DFT results

## Mg2CdZnS4 in R3m
B1WC results
calculated direct band gap: 2.939 eV

## orthorhombic intermetallic CaZn₂Al₂ in Fmmm
DFT-r2SCAN results
mean atomic volume: 19.0 Å^3/atom

## trigonal NbMoSeTe₃ in P3m1
r²SCAN+rVV10 results
remark: doubtful: two programs disagree under rVV10
average DOS within approximately ±0.2 eV of the Fermi level: 0.263 states/eV per atom

## trigonal CsRbLiInH₆ in P3m1, +1.6% biaxial strain in (0001), no Poisson relaxation
DFT-PBEsol results
static relative permittivity: 11.4